DFT results

According to hybrid DFT (HSE06), a Pt_Pd center in ScPd2Zn3 (No. 191) (16.7% Pt substitution) has a DOS within ~0.4 eV of EF of 0.459 states/eV per atom. At the BEEF-vdW level, a neutral O_i center in PdAu3 (No. 25) (Au-rich limit, 32-atom supercell) (remark: doubtful: it includes the strain energy of another functional's geometry) shows an energy of formation of 2.0 eV. According to r2SCAN+rVV10, the (001) surface of Pb2PdCl6 (P21/c) (12.1 Å film) (remark: doubtful: it includes the strain energy of another functional's geometry) has a surface energy γ of 0.3 J/m². According to hybrid DFT (HSE06), the (100) surface of HfRuSi (Pnma) (12.7 Å film) has a DOS within ~0.2 eV of EF of 0.433 states/eV per atom. According to DFT (PBEsol), PdPt2Sb2 (No. 166) has an elastic stiffness constant C33 of 222.9 GPa, an elastic stiffness constant C44 of 50.47 GPa, a Voigt-Reuss-Hill Poisson ratio ν_VRH of 0.400, a polycrystalline P-wave velocity of 3.835 km/s, a transverse wave speed cT in a polycrystalline solid of 1.563 km/s and a Debye temperature derived from elastic moduli of 195.6 K. At the PBEsol+DMFT level, a neutral V_Fe center (site 2 of 2) in LaFe2Si (No. 160) (32-atom simulation cell) shows a maximum PM-phase persistent d-shell moment of 2.022 Bohr magnetons and a max. d-shell μ_inst of 2.446 Bohr magnetons. According to r2SCAN+D3(BJ)-ATM+SOC, δ-WC has a DOS within ~0.4 eV of EF of 0.142 states/eV per atom. At the hybrid DFT (HSE06) level, the (0 1 0) surface of Sr2ZrSnO6 (No. 14) (slab thickness = 8.7 Å) shows an average nearest-neighbor distance ⟨dNN⟩ of 2.100 Å, a vertical distance between the film's topmost and bottommost nuclei of 7.684 Å and a shortest nearest-neighbor distance of 1.911 Å. According to WC, a Fe_Sn center in SrSnO3 (No. 74) (1-in-6 replacement) has a net spin magnetization integrated over the cell of 4 Bohr magnetons and a highest spin moment of any atom of 3.273 Bohr magnetons. At the DFT (PBEsol) level, a Mg_Bi center in Bi2O2Te (No. 139) (25% Mg substitution) shows a DOS within ~0.4 eV of EF of 0.230 states/eV per atom. At the DFT (r2SCAN) level, a neutral As_Al center (site 5 of 5) in InAl5As5Sb (No. 6) (24-atom supercell, referenced to the pure elements) shows an energy of formation of 2.5 eV. According to AM05, an Au_Mg center in MgYAl4 (No. 164) (1-in-6 replacement) (remark: doubtful: it includes the strain energy of another functional's geometry) has an energy of substitution of 0.0 eV.